DFT results

compound, symmetry, system, functional, remark, result
InAl2P2As, I-4m2, -, DFT (PBEsol), doubtful, m_e* 0.33 m0
phi-Mn3Al10, -, "Ni dopant on an Al site (12-fold site), 1 out of 20", DFT (r2SCAN), -, average DOS within approximately ±0.4 eV of the Fermi level 0.448 states/eV per atom; spin polarization near E_F -26.55 %; net spin magnetization integrated over the cell 14.02 μB; maximum spin magnetic moment on a single atom 2.604 μB
Mg5NiO6, No. 12, -, DFT (PBEsol), -, maximum spin magnetic moment on a single atom 1.523 μB
K2MnF5, P4/mmm, -, B3PW91, not the ground state, calculated E_g 3.01 eV
calcium pyroniobate, No. 12, "(110)-oriented surface, 16.4 Å thin film", r2SCAN+rVV10, -, γ_surf 0.92 J/m²
L12 TiPd3, -, "(311)-oriented surface, 5.8 Å thin film", DFT (LDA), -, calculated E_g 0.00 eV
Al3Ga3N5P, No. 1, -, PET-OMat-S+D3(BJ) (machine-learned potential), -, polycrystalline shear modulus in the Voigt-Reuss-Hill approximation 91.99 GPa; modulus of elasticity (Hill average) 230.7 GPa; highest phonon frequency at q = 0 for the cell used in the calculation 706.3 cm^-1; ΔH_mix relative to Al6N5P (R3) and Ga6N5P (R3) -5.818 meV/atom; Poisson's ratio (Hill) 0.254; empirical Vickers hardness estimate 13.89 GPa
Co2Pd7Ni5, P3m1, "Au substituting for Ni (site 5 of 5), 6.67% Au", DFT (PBEsol), -, average DOS within approximately ±0.4 eV of the Fermi level 1.403 states/eV per atom; spin polarization near E_F -59.70 %; net spin magnetization integrated over the cell 27.65 μB; maximum spin magnetic moment on a single atom 2.015 μB
ordered K1.25Na0.75O, No. 44, -, DFT (r2SCAN), doubtful, hole effective mass m_h* harmonically averaged over directions 5.151 m0
SrFe2P4, No. 139, "Zn dopant on a Fe site, 1 out of 8", r2SCAN+rVV10, -, average DOS within approximately ±0.4 eV of the Fermi level 0.424 states/eV per atom; spin polarization near E_F -15.88 %; net spin magnetization integrated over the cell 7.529 μB; maximum spin magnetic moment on a single atom 1.460 μB
MgCdS2, Pmc21, "(010) surface, 14.1 Å film", HISS+SOC, -, calculated E_g 3.78 eV
Cs2CdGeS4, No. 82, -, hybrid DFT (HSE06), -, formation energy from the elements -0.93 eV/atom
CuZnAs, No. 216, -, PET-OMAD-S (machine-learned potential), -, formation energy from the elements -0.04 eV/atom
BeZnSiGeAs4, No. 5, -, DFT (r2SCAN), -, m_e* 0.35 m0
ordered PdSe0.25S0.75, No. 2, -, DFT (r2SCAN), doubtful: the gap is so narrow that the bands may be crossed or inverted, calculated E_g 0.07 eV
K4BeP2, No. 166, "(11-20)-oriented surface, 13.8 Å thin film", vdW-DF3-opt1, doubtful: it includes the strain energy of another functional's geometry, γ_surf 0.41 J/m²